Computed values

crystal & space group & case & method & result & observed \\
\hline
Rb$_{2}$MoO$_{3}$(SeO$_{3}$) & Pnma & - & r2SCAN, of the electrons alone, at long wavelengths & optical index n 1.744; n$_{max}$ − n$_{min}$ 0.103 & - \\
Tb3Te4Br & Pnma & - & r2SCAN & density 6.95 g/cm³; energy relative to the most stable decomposition products 128 meV per atom & - \\
Be$_{2}$GaN & P6$_{3}$/mmc & - & the learned potential PET-MAD, at its own relaxed structure and not DFT's & MLIP-relaxed volume 9.60 Å³/atom; formation energy ΔE$_{f}$ with structures relaxed and evaluated by a machine-learned interatomic potential -0.465 eV atom⁻¹; MLIP energy above competing phases (MLIP-relaxed structures) 295 meV per atom & - \\
NbS2ICl & P-1 & - & HSE06 & calculated min. direct gap 2.23 eV & - \\
Cs$_{2}$LiBiF$_{6}$ & Fm-3m & - & HSE06 & volume 18.2 Å³/atom & - \\
Ti$_{2}$NH & R-3m & - & r2SCAN & E$_{f}$ -1.24 eV atom⁻¹ & - \\
Te3O8 & C2 & - & r2SCAN+rVV10 & density 5.89 g/cm³; energy relative to the most stable decomposition products 18 meV per atom; E$_{coh}$ per atom 3.78 eV atom⁻¹ & - \\
Nb2CN & R-3m & - & r2SCAN, from the optical spectrum & intraband plasma frequency 6.73 eV & - \\
titanium diphosphide & Pnma & - & r2SCAN & magnetic moment 0.00 μB per atom & - \\
La$_{2}$O(IO$_{3}$)(IO$_{4}$) & Pca2$_{1}$ & - & r2SCAN+D4 & E$_{f}$ -1.88 eV atom⁻¹ & - \\
platinum dioxide & Pnnm & - & r2SCAN & density 10.84 g/cm³; energy relative to the most stable decomposition products 35 meV per atom; E$_{coh}$ per atom 4.38 eV atom⁻¹ & PtO2 (phase not stated): density = 10200 kg/m³ (298 K) \\
Li3Br3(ClO2)2 & C2 & - & PBEsol, on the structure from r2SCAN+rVV10 & optical dielectric constant ε$_{∞}$ (PBEsol) 3.2 & - \\
Rb$_{3}$Lu$_{2}$(AsO$_{4}$)$_{3}$ & R-3c & - & r2SCAN & E$_{f}$ -2.28 eV atom⁻¹ & - \\
Cs$_{2}$TeSe$_{2}$S$_{2}$ & C2/m & - & r2SCAN+rVV10 & pressure derivative of the average refractive index (dn/dP) 63.65 10⁻³ per GPa; max. stress optical coefficient (SOC) 157.9 per TPa; maximum acousto-optic figure of merit M$_{2}$ for longitudinal waves 709.04 10⁻¹⁵ s³/kg; Brillouin figure (n⁷p²/ρv)_max 5669 10⁻⁹ m² s/kg & - \\
Lu2Cu2Se3S & P21/m & - & r2SCAN+D4, averaged at 300 K & average effective mass of holes 0.68 m₀ & - \\
AcBiNb$_{2}$O$_{8}$ & C2 & - & G0W0 with spin-orbit coupling & calculated band gap 4.23 eV & - \\
ScPdSn & P-62c & - & r2SCAN & E$_{f}$ -0.88 eV atom⁻¹ & - \\
ThGa$_{2}$C$_{2}$ & P-3m1 & - & r2SCAN, for the best-conducting or the mean polarisation & lowest plasmon energy for the most conductive or the average polarisation 1.53 eV & - \\
MgPt$_{2}$Ga & Fm-3m & - & r2SCAN & density 13.41 g/cm³; energy relative to the most stable decomposition products 73 meV per atom; E$_{coh}$ per atom 4.72 eV atom⁻¹; electronic density of states at the Fermi level N(E$_{F}$) 0.40 per eV per atom & - \\
AgC2O2 & C2/m & - & HSE06 & calculated band gap 2.26 eV & - \\
Ba$_{2}$Pd & Pnma & - & r2SCAN & current spin polarization (I$_{maj}$ − I$_{min}$)/(I$_{maj}$ + I$_{min}$) 0.0 %; lowest Drude plasma frequency in any crystal direction 1.48 eV; largest principal plasma frequency 2.54 eV; ρλ 34.4 10⁻¹⁶ Ω m²; minimum ρλ over the transport axes 26.5 10⁻¹⁶ Ω m²; resistivity times electron mean free path along the axis where the product is largest 63.9 10⁻¹⁶ Ω m² & - \\
RbBrCl2 & Pnma & - & r2SCAN+rVV10 & volume 30.1 Å³/atom & - \\
ZrCd & P4/mmm & - & PBEsol with the coupling to phonons & electronic specific heat coefficient γ 3.03 mJ/(mol K²) & - \\
BaPtAs & P2$_{1}$3 & - & r2SCAN & density 8.75 g/cm³; energy relative to the most stable decomposition products -107 meV per atom; E$_{coh}$ per atom 4.69 eV atom⁻¹; electronic density of states at the Fermi level N(E$_{F}$) 0.28 per eV per atom & - \\
hafnium nitride iodide & Pmmn & - & r2SCAN+rVV10 & E$_{f}$ -1.68 eV atom⁻¹ & - \\
Cu$_{2}$ZnSiTe$_{4}$ & Pmm2 & temperature: 600, doping: 20 & a constant relaxation time in r2SCAN & constant-relaxation-time thermoelectric power for 10²⁰ electrons/cm³ at 600 K -27 μV/K; constant-relaxation-time thermoelectric power for 10²⁰ holes/cm³ at 600 K 24 μV/K & - \\
YZrNbN$_{3}$ & P3m1 & wavelength: 633, thickness: 10 & PBEsol, from the optical spectrum & intraband plasma frequency 5.73 eV & - \\
NaTe$_{2}$O$_{6}$ & C2/m & - & r2SCAN & static ε$_{r}$ 19.4 & - \\
K2GaAlSi2 & P-4m2 & - & r2SCAN+rVV10 & E$_{f}$ -0.12 eV atom⁻¹ & - \\
ZnHBr & P2$_{1}$2$_{1}$2$_{1}$ & - & r2SCAN+rVV10 & pressure derivative of the average refractive index (dn/dP) 44.03 10⁻³ per GPa; max. stress optical coefficient (SOC) 18.3 per TPa; maximum acousto-optic figure of merit M$_{2}$ for longitudinal waves 51.24 10⁻¹⁵ s³/kg; Brillouin figure (n⁷p²/ρv)_max 638.8 10⁻⁹ m² s/kg & - \\
KBSe$_{2}$ & Fddd & - & r2SCAN+rVV10 & min. optical phonon freq. 28 cm⁻¹; frequency of the highest optical mode at the Γ point (LO–TO splitting included) 701 cm⁻¹; ν(K) for oscillation in unison with its own images 95 cm⁻¹ & - \\
MnAgAs & P4/nmm & - & r2SCAN & electron effective mass 0.13 m₀ & - \\